DFT results

Sc2MnFeGe2 [Ibam]; DFT-r2SCAN (remark: metallic, and in good metals electrons carry most of the heat); B/G 1.39; longitudinal speed of sound 5.78 km/s; shear-wave speed cs 3.50 km/s; mean acoustic wave velocity 3.87 km/s; Debye temperature (ΘD) 448 K; theoretical minimum κL 1.1 W/m·K
monoclinic C2H8CdCl3N [P2_1/c, monoclinic]; r2SCAN+rVV10; b-axis hole mass mh,b 4.8 m0; hole eff. mass (c direction) 5.2 m0